{"compound": "hexagonal FeTaB", "space_group": "P-62m", "method": "DFT-r2SCAN", "total magnetic moment per atom [Bohr magnetons per atom]": 0.11}
{"compound": "Zn3SeS2", "space_group": "Imm2", "method": "DFT-r2SCAN", "total magnetic moment per atom [Bohr magnetons per atom]": 0.00}
{"compound": "chalcopyrite lithium selenoindate", "method": "DFT-r2SCAN", "total magnetic moment per atom [Bohr magnetons per atom]": 0.00}
{"compound": "CuAu-ordered copper thiogallate", "space_group": "P-4m2", "method": "DFT-HSE06", "total magnetic moment per atom [Bohr magnetons per atom]": 0.00}